Simulation summary

diffusion of the pair of substitutional S and a vacancy on Si sites along the coincidence interface of tetragonal MoSi2(110) with Ti-terminated TiN(111) (4:9 supercell match, relative rotation 0.1°, with the strain (0.9% and 0.6%) applied to TiN) was studied in RPBE (remark: the same calculation in r2SCAN missed its lab check; an idealized interface), where its migration activation energy E$_a$,m parallel to [$\bar{1}$11] equals 2.86 eV, its in-plane diffusion barrier normal to [$\bar{1}$11] equals 2.86 eV, its lowest activation energy for migration along the boundary minus that in the bulk equals 1.81 eV and its migration barrier in the easiest direction minus the bulk's, plus the segregation energy equals 0.03 eV.
Within RPBE on r2SCAN geometries, Ta migration by the vacancy mechanism in Ni2Si (Pnma) (on Ni's site, paired with a vacancy of Ni, axes b < a < c) (remark: not checked against measurements; activation energies built on it missed their lab check) is found to have an energy barrier for migration parallel to [010] of 1.58 eV, an upper bound on the migration barrier for three-dimensional diffusion of 2.06 eV and a highest saddle-point energy for solute jumps, relative to the most stable solute–vacancy pair of 1.36 eV.
La diffusing by the vacancy mechanism in tantalum nitride (Ta$_2$N) (P$\bar{3}$1m) (substituting for Ta, as a complex with a vacant Ta site) was studied in PBEsol on r2SCAN geometries (remark: not checked against measurements; activation energies built on it missed their lab check), where its barrier to migration parallel to the (001) plane equals 4.37 eV, its upper bound on the migration barrier for three-dimensional diffusion equals 4.70 eV and its highest saddle-point energy for solute jumps, relative to the most stable solute–vacancy pair equals 4.37 eV.
Migration of the In interstitial in c-BN (path: the lowest for long-range travel, charge +1) was studied in HSE06 (remark: not checked against measurements), where its migration barrier equals 6.45 eV, its volume of migration, defined as +∂E$_m$/∂p equals 0.5 Å3, its lowest slope of migration energy vs. tensile biaxial strain in the (001) plane among hop orientations equals -51 meV/%, its dE_m/dε for in-plane biaxial strain, (001) plane (ε > 0 in tension, max. over orientations) equals 30 meV/%, its min. dE_m/dε over orientations (uniaxial stress ∥ [110], tensile ε > 0) equals -192 meV/% and its (∂E$_m$/∂ε)_max over orientations, uniaxial stress along [110], tension positive equals 223 meV/%.
Be migration by the interstitial mechanism in RuSi (Pm-3m) was studied in RPBE on r2SCAN geometries (remark: not checked against measurements), where its migration barrier in all three dimensions equals 0.88 eV and its solution energy at the highest saddle point, relative to bulk Be equals 4.46 eV.
Ir diffusing by the vacancy mechanism in Hf (P6$_3$/mmc) (substituting for Hf, as a complex with a vacant Hf site) was studied in PBEsol on r2SCAN geometries (remark: not checked against measurements), where its barrier to migration parallel to the (001) plane equals 0.98 eV, its upper bound on the migration barrier for three-dimensional diffusion equals 1.06 eV, its highest saddle-point energy for solute jumps, relative to the most stable solute–vacancy pair equals 0.98 eV and its E$_b$(solute–vacancy), with E$_b$ > 0 for attraction equals 0.18 eV.
Sc migration by the vacancy mechanism in MoP (P-6m2) (on Mo's site, paired with a vacancy of Mo) was studied in PBEsol on r2SCAN geometries (remark: not checked against measurements; a structure wasn't relaxed in its final electronic state; activation energies built on it missed their lab check), where its barrier to migration parallel to the (001) plane equals 4.13 eV, its upper bound on the migration barrier for three-dimensional diffusion equals 5.66 eV and its highest saddle-point energy for solute jumps, relative to the most stable solute–vacancy pair equals 2.24 eV.
Within PBEsol, the Si monovacancy on C11b MoSi$_2$(101) with Si termination (without reconstruction, thermodynamically most stable termination) (remark: the same calculation in r2SCAN missed its lab check on pure metals' adatoms; this ideal face wouldn't be stable in equilibrium) is found to have a barrier height for migration along the [010] direction of 1.13 eV and a migration energy perpendicular to [010] of 1.53 eV.
Ir diffusing by the vacancy mechanism in intermetallic RuAl (Pm$\bar{3}$m) (substituting for Al, as a complex with a vacant Al site) was studied in RPBE on r2SCAN geometries (remark: not checked against measurements; an upper bound; activation energies built on it missed their lab check), where its migration barrier in all three dimensions equals 3.66 eV and its highest saddle-point energy for solute jumps, relative to the most stable solute–vacancy pair equals 1.95 eV.
Cu diffusing by the vacancy mechanism in intermetallic Ni$_2$Al$_3$ (P$\bar{3}$m1) (substituting for Al, as a complex with a vacant Al site) was studied in optB86b-vdW on r2SCAN geometries (remark: not checked against measurements; activation energies built on it missed their lab check), where its barrier to migration parallel to the (001) plane equals 1.19 eV, its upper bound on the migration barrier for three-dimensional diffusion equals 1.29 eV and its highest saddle-point energy for solute jumps, relative to the most stable solute–vacancy pair equals 1.19 eV.
Within r2SCAN, migration of the Ir interstitial in nickel silicide (NiSi$_2$) (Fm$\bar{3}$m) (remark: not checked against measurements) is found to have a migration barrier in all three dimensions of 3.51 eV and a solution energy at the highest saddle point, relative to bulk Ir of 3.68 eV.
Y diffusing by the vacancy mechanism in nickel silicide (Ni$_3$Si) (Pm$\bar{3}$m) (substituting for Ni, as a complex with a vacant Ni site) was studied in r2SCAN (remark: not checked against measurements; activation energies built on it missed their lab check), where its migration barrier in all three dimensions equals 2.16 eV and its highest saddle-point energy for solute jumps, relative to the most stable solute–vacancy pair equals 2.16 eV.
Os migration by the vacancy mechanism in W2C (P-31m) (on W's site, paired with a vacancy of W) was studied in optB86b-vdW on r2SCAN geometries (remark: not checked against measurements; activation energies built on it missed their lab check), where its energy barrier for migration parallel to [001] equals 2.81 eV, its upper bound on the migration barrier for three-dimensional diffusion equals 3.09 eV and its highest saddle-point energy for solute jumps, relative to the most stable solute–vacancy pair equals 2.47 eV.
Migration of the Sn interstitial in hafnium boride (HfB$_2$) (P6/mmm) was studied in r2SCAN (remark: not checked against measurements), where its barrier to migration parallel to the (001) plane equals 3.29 eV, its upper bound on the migration barrier for three-dimensional diffusion equals 6.33 eV, its true interstitial energy above the ground-state configuration on a host lattice site equals 5.43 eV and its direct interstitial hopping barrier (no intermediate substitutional configuration) equals 0.97 eV.
diffusion of the pair of substitutional Zr and a vacancy on Al sites in bulk CsCl-type IrAl was studied in RPBE (remark: not checked against measurements), where its migration energy equals 3.02 eV.
Within PBEsol, diffusion of the pair of substitutional S and a vacancy on Si sites along the coincidence interface of Si-terminated CoSi2(111) with Ta-terminated WC-type TaN(0001) (7:12 supercell match, relative rotation 10.9°, with the strain (-2.2% and -2.2%) applied to TaN) (remark: the same calculation in r2SCAN missed its lab check; an idealized interface) is found to have a migration activation energy E$_a$,m parallel to [$\bar{1}$01] of 2.95 eV, a migration activation energy E$_a$,m parallel to [1$\bar{2}$1] of 2.95 eV, a lowest activation energy for migration along the boundary minus that in the bulk of 1.08 eV and a migration barrier in the easiest direction minus the bulk's, plus the segregation energy of -0.85 eV.